{"compound": "Ru(0001) with a quarter monolayer of atomic oxygen adsorbed at hcp hollows in a (2×2) arrangement", "system": "surface Ru atom (bonded to O and 9 Ru, and to S of the adsorbate; 1.1 Å below the adsorbate-free surface's top heavy atom; one of 3 alike) beside reacted COS (split into CO (on Ru) and S (on Ru)), coverage 0.99 per nm²", "method": "r2SCAN ΔSCF on r2SCAN+rVV10 geometries", "remark": "its lab check passed, but had no case like this; other products may be lower", "Ru 3d5/2 binding energy (referenced to the Fermi level, calibrated to one measured line) [eV]": 280.21, "XPS chemical shift of Ru 3d5/2 from the substrate component [eV]": 0.21, "Ru 3d5/2 initial-state shift vs. the substrate line [eV]": 0.22, "screening component of the substrate-referenced ruthenium 3d5/2 binding-energy shift [eV]": -0.01}
{"compound": "clean RuAl(110)", "system": "surface Ru atom (bonded to 6 Al and 4 Ru, and to Cl and Nb of the adsorbate; 0.2 Å above the adsorbate-free surface's top heavy atom) beside reacted NbCl5 (split into Cl3Nb (on Al and Ru) and 2 × Cl (on Al and Ru)), coverage 1.00 per nm²", "method": "r2SCAN ΔSCF on r2SCAN+rVV10 geometries", "remark": "its lab check passed, but had no case like this; its calibration, in a metal, may not carry over; other products may be lower", "Ru 3d5/2 binding energy (referenced to the Fermi level, calibrated to one measured line) [eV]": 279.01}